First-principles data

Compound & Theory & Remark & Result \\
\hline
PdBi$_{2}$ contact on InAlAs$_{2}$ (001) & r2SCAN with HSE06 band edges & this method failed its lab check & φ$_{Bn}$ 0.64 eV; φ$_{Bp}$ 0.72 eV \\
PdIn contact on SiGe (001) & r2SCAN with HSE06 band edges & this method failed its lab check & φ$_{Bn}$ 0.77 eV; φ$_{Bp}$ 0.26 eV \\
cubic Ge (111)/InSe (0001) (P6$_{3}$/mmc) interface & r2SCAN+rVV10 & - & shortest nearest-neighbour distance across the interface 3.40 Å \\
P63/mmc Ru2B3(10-12) on Pmc21 ScAlN2(010) [wurtzite (10-10)] & r2SCAN+rVV10 & - & shortest nearest-neighbour distance across the interface 1.39 Å; interface dipole 2.72 eV \\
tetragonal CuAl$_{2}$ (101)/orthorhombic perovskite YScO$_{3}$ (001) interface & r2SCAN+rVV10 & this method failed a lab check: work of separation & separation work 1.81 J/m^2 \\
CuAu (101) on ZrO$_{2}$ (001) (baddeleyite structure) & r2SCAN+rVV10 with HSE06 band edges & - & φ$_{Bn}$ 1.53 eV \\
Pd (111) on GaPO$_{4}$ (01$\bar{1}$2) (berlinite type) & r2SCAN+rVV10 with HSE06 band edges & - & φ$_{Bn}$ 2.84 eV \\
SiGe–amorphous Hf$_{0.8}$Si$_{0.2}$O$_{1.45}$N$_{0.36}$ interface & dielectric-dependent PBE0 & a learned potential made the glass; this method failed its lab check & calculated insulator bandgap E$_{g}$ 5.290 eV \\
amorphous HfSiO$_{4}$ covered by crystalline Mo$_{3}$Al, interfacial oxygen 2 nm⁻² & r2SCAN meta-GGA & a learned potential made the glass; this method failed its lab check & gate electrode EWF 4.344 eV \\
hexagonal MoP (0001) deposited on cubic ZnSe (110) & r2SCAN+rVV10 with HSE06 band edges & this method failed a lab check: a barrier's change between two metals on one substrate & φ$_{Bn}$ 0.51 eV; φ$_{Bp}$ 1.83 eV \\
P21/m ZrSe3(001) on Pa-3 MgSe2(110) & r2SCAN+rVV10 with HSE06 band edges & - & valence-band offset (ZrSe$_{3}$ minus MgSe$_{2}$) 0.17 eV; conduction-band offset (ZrSe$_{3}$ minus MgSe$_{2}$) -1.55 eV \\
Hf3Si2 on Si(001), with segregated As & r2SCAN meta-GGA & - & interfacial energy 1.11 J/m^2 \\
amorphous Mg0.7Lu0.3O1.15 on GaN & r2SCAN meta-GGA & a learned potential made the glass & density of the dielectric 5.410 g/cc; gate dielectric optical permittivity ε$_{opt}$ 3.194 \\
R-3m Ti8C5(01-12) on Fm-3m GeTe(100) & r2SCAN+rVV10 with HSE06 band edges & this method failed a lab check: a barrier's change between two metals on one substrate & φ$_{Bn}$ 0.32 eV; φ$_{Bp}$ -0.04 eV \\
NbZn$_{3}$ contact on SiGe (110) & r2SCAN meta-GGA & - & interfacial energy 0.79 J/m^2 \\
ML WSSe (Se side down)/Ru (11$\bar{2}$0) & r2SCAN+rVV10 & - & rigid work of separation 1.436 J/m^2; vertical separation d$_{z}$ at the interface 2.306 Å; contact work function 4.434 eV; vacuum level shift on adding the 2D layer 0.570 eV \\
R-3m LiPb(10-11) on P42/mnm MgF2(100) & r2SCAN+rVV10 with HSE06 band edges & this method failed a lab check: a barrier's change between two metals on one substrate & φ$_{Bn}$ 1.15 eV; φ$_{Bp}$ 8.49 eV \\
Ru (0001) on LiGaO$_{2}$ (010) (β-NaFeO2 type) & r2SCAN+rVV10 & - & film–substrate separation 1.80 Å \\
HfB2 on 3C-SiC(110) & r2SCAN meta-GGA & - & interfacial energy 3.07 J/m^2 \\
P6/mmm LaCu2(10-11) on P42/nmc Nb4O5(101) & r2SCAN+rVV10 & - & separation work 2.26 J/m^2; shortest nearest-neighbour distance across the interface 1.99 Å; work function difference (LaCu$_{2}$ minus Nb$_{4}$O$_{5}$) -1.28 eV \\
I41/a BaMoO4(001) on P-43m Cu3NbS4(100) & r2SCAN+rVV10 & - & shortest nearest-neighbour distance across the interface 1.99 Å \\
rutile-type IrO$_{2}$ (100)/rhombohedral RbLaSe$_{2}$ (10$\bar{1}$4) interface & r2SCAN+rVV10 & - & shortest nearest-neighbour distance across the interface 2.16 Å; interface dipole 2.51 eV \\
Al0.875Ga0.125P0.6875Sb0.3125/GaAs on GaAs(001) & HSE06 + spin-orbit coupling & - & conduction-band offset (GaAs minus Al$_{0.875}$Ga$_{0.125}$P$_{0.6875}$Sb$_{0.3125}$) -0.031 eV; valence-band offset (Al$_{0.875}$Ga$_{0.125}$P$_{0.6875}$Sb$_{0.3125}$ minus GaAs) -0.125 eV; calculated energy gap of Al$_{0.875}$Ga$_{0.125}$P$_{0.6875}$Sb$_{0.3125}$ 1.460 eV; calculated energy gap of GaAs 1.304 eV \\
Co (0001) on Hf-terminated SrHfO$_{3}$ (101) (orthorhombic perovskite type) & r2SCAN+rVV10 & this method failed a lab check: a work of adhesion's change between two substrates & ideal work of separation (W$_{sep}$) 1.60 J/m^2; work of adhesion (lesser of the work of separation and twice the metal surface energy) 1.60 J/m^2; contact angle 112 degrees \\